Crystal & Symmetry & Case & Functional & Remark & E − E(P3m1 order, 0% unlike pairs) [meV/atom] \\
\hline
trigonal WMo$_2$S$_2$Se$_2$Te$_2$ & P3m1, trigonal & ordered P3m1 structure with 8% unlike-atom pairs & GAM & doubtful: it includes the strain energy of another functional's geometry & -0.456 \\
trigonal W$_3$S$_2$Se$_2$Te$_2$ & P3m1, trigonal & ordered P3m1 structure with 8% unlike-atom pairs & HSE06+D3(BJ) & doubtful: it includes the strain energy of another functional's geometry & -11.50 \\
trigonal ordered W$_{0.25}$Mo$_{0.75}$SSe$_{0.5}$Te$_{0.5}$ & P3m1, trigonal & ordered P3m1 structure with 4% unlike-atom pairs & vdW-DF-cx & doubtful: it includes the strain energy of another functional's geometry & -0.146 \\